{"formula": "InGaZnO₄ with an amorphous structure", "case": "O atom (neighbours Zn at 1.92 Å (which has 4 O), In at 2.08 Å (5 O), In at 2.08 Å (5 O); 3.91 Å from the defect) at an O vacancy (charge 0; the missing O was bonded to 2 In and 2 Zn; nearest metals In at 1.4 Å, Zn at 1.8 Å, In at 2.4 Å, Zn at 2.8 Å and In at 3.8 Å), 1 eV broadening applied, energy calibrant: measured ZnO peak", "xc": "r2SCAN with half a core hole", "remark": "such values missed their lab check; a learned potential made the glass", "location of the 5th of 5 maxima in the O K-edge absorption cross-section [eV]": 547.3}